Ce1 Os1 P2 (R-3m, rhombohedral); r2SCAN shifted to the HSE06 gap; calculated onset above band gap 0.56 eV; onset of direct absorption at 10 per μm 1.06 eV; direct absorption at 589 nm 86 per μm; efficiency of an ideal solar cell 0.5 μm thick by direct absorption 8.2 %
Cs2 F12 K1 Pd3 (C2, monoclinic); r2SCAN shifted to the HSE06 gap; calculated onset above band gap 0.09 eV; onset of direct absorption at 10 per μm 2.43 eV; direct absorption at 589 nm 0.00 per μm; efficiency of an ideal solar cell 0.5 μm thick by direct absorption 14.0 %
C17H16N2O5 (Cc, monoclinic); r2SCAN+rVV10 shifted to the HSE06 gap; calculated onset above band gap 0.01 eV; onset of direct absorption at 10 per μm 4.07 eV; direct absorption at 589 nm 0.00 per μm; efficiency of an ideal solar cell 0.5 μm thick by direct absorption 2.9 %
Pb4 Ra1 S5 (Immm, orthorhombic); r2SCAN+rVV10 shifted to the HSE06 gap; calculated onset above band gap 0.16 eV; onset of direct absorption at 10 per μm 2.37 eV; direct absorption at 589 nm 5.4 per μm; efficiency of an ideal solar cell 0.5 μm thick by direct absorption 25.3 %
Cl6 Na2 Pd1 (R-3, rhombohedral); r2SCAN+rVV10 shifted to the HSE06 gap; calculated onset above band gap 0.39 eV; onset of direct absorption at 10 per μm 3.04 eV; direct absorption at 589 nm 0.00 per μm; efficiency of an ideal solar cell 0.5 μm thick by direct absorption 5.0 %
Ag1 Ca2 S5 U1 (Cmc21, orthorhombic); r2SCAN shifted to the HSE06 gap; calculated onset above band gap 0.24 eV; onset of direct absorption at 10 per μm 2.66 eV; direct absorption at 589 nm 1.4 per μm; efficiency of an ideal solar cell 0.5 μm thick by direct absorption 19.8 %
Ba2 Se3 (I41md, tetragonal); r2SCAN+rVV10 shifted to the HSE06 gap; calculated onset above band gap 0.01 eV; onset of direct absorption at 10 per μm 4.21 eV; direct absorption at 589 nm 4.0 per μm; efficiency of an ideal solar cell 0.5 μm thick by direct absorption 28.3 %
Ba2 O4 V1 (Pnma, orthorhombic); r2SCAN+U shifted to the HSE06 gap; calculated onset above band gap 0.07 eV; onset of direct absorption at 10 per μm 5.97 eV; direct absorption at 589 nm 0.00 per μm; efficiency of an ideal solar cell 0.5 μm thick by direct absorption 7.6 %